Ag on Si's site in 4H-SiC in P63mc (4H polytype, hexagonal (h) Si site, charge -1, 2 unpaired electrons) was studied in HSE06 (remark: rough, as its electronic state depends on the k-points), where its minimum silver–carbon separation r_min equals 2.12 angstrom and its interatomic distance r between Ag and its 2nd–4th closest C atoms equals 2.13 angstrom.